First-principles data

Crystal & Symmetry & Method & ⟨V_Bader⟩(Mn) [Å3] & ⟨V_Bader⟩(Rh) [Å3] & ⟨V_Bader⟩(Al) [Å3] \\
\hline
MnRh3Al2 & P4/mmm & r²SCAN & 10.4 & 20.1 & 5.1 \\